When MgAg2SiS4 in #121 is calculated with r2SCAN+D3(BJ), the electron band mass is 0.26 m_0.
When SrAsH in P21/m is calculated with hybrid DFT (HSE06), the electron band mass is 0.41 m_0.
We ran hybrid DFT (HSE06) on FrKCl2 in #166 and found that its electron band mass is 0.40 m_0.
When Bi2SO6 in #15 is calculated with DFT-PBEsol, the electron band mass is 0.52 m_0.
We ran optB88-vdW on Cs4CuAgAs2 in #12 and found that its electron band mass is 0.32 m_0.
We ran r2SCAN+D4 on InSiO3 in #162 and found that its electron band mass is 0.37 m_0.
When ZrAuAl in #216 is calculated with r2SCAN+D3(BJ)-ATM, the electron band mass is 0.40 m_0.
When RbCrSe2 in #164 is calculated with DFT (LDA), the electron band mass is 0.41 m_0.